First-principles data

compound  space group  case  method  remark  result
Al  Fm3̄m  freestanding [111]-oriented nanowire, 0.59 nm in diameter,, periodic cell of 12 atoms, current parallel to the wire, at 300 K  r2SCAN meta-GGA  not checked against measurements; partly reconstructed from the ideal cut; gapped, so only thermal carriers conduct and the value is very unsure  conductance in the ballistic limit 0.0023 G₀; G_ballistic/A 0.0006 ×10¹⁵ S/m²; ballistic conductance per unit area normalised by its bulk value 0.0005; bulk-normalized conductivity (CRTA, same τ as bulk) 0.0001
SiO₂ (amorphous, dried, strained and exposed Si, free OH: 1.4/nm²)  -  C atom (in C5H7O2; bonded to H and 2 C) of reacted acetylacetone (enol) (split into C5H7O2 (on Si) and H (on O)), adsorbed at an areal density of 0.69/nm²  PBEsol ΔSCF on r2SCAN+rVV10 geometries  not checked against measurements; one small patch, and a learned potential made the glass; the surface is metastable, as it has a lower form; other products may be lower  chemical shift ΔEb of the C 1s photoelectron line, taking C attached to H and 2 other C in gaseous acetylacetone as zero 0.73 eV
Ge(100)-(2×1), with one OH and one H on each dimer, and every OH on the same side of the row  -  band of the bend of OH bonded to Ge and Hf (the lower in wavenumber of 2 such; one mode per cell) at the reacting site after the step O-H* + HfCl4 → O-HfCl3* + HCl, 1.3 nm² cell  DFT (PBEsol)  not checked against measurements; the product may have lower forms  IIR per cell (E ⊥ surface) 0.8 km/mol
heavily aluminum-doped 3C-SiC (F-43m) with 1.56% carbon-site substitution (7.6×10²⁰ cm⁻³)  -  neutral dopants in a periodic supercell, lattice constants fixed at the undoped r2SCAN values, -43m site symmetry  r2SCAN meta-GGA  not checked against measurements  ⟨dNN⟩ around Al 2.198 Å; displacement of the Al atom from its ideal lattice site 0.00 Å; M_tot per dopant 1 μB; ⟨dNN⟩ of the replaced atom in the pure host 1.887 Å